Simulation summary

According to transition-state theory on RPBE with rev-vdW-DF2's prefactor, a single Al adatom on bare RuO2(110) (remark: the same calculation in r2SCAN+rVV10 missed its lab check on barriers; the slab's magnetism may be an artefact) has a rate per path of hopping in the second easiest direction (25 °C) of 3.9e-13 s⁻¹, a rate per path of hopping in the second easiest direction (100 °C) of 5.4e-08 s⁻¹, a rate per path of hopping in the second easiest direction (250 °C) of 0.040 s⁻¹ and a rate per path of hopping in the second easiest direction (400 °C) of 73 s⁻¹.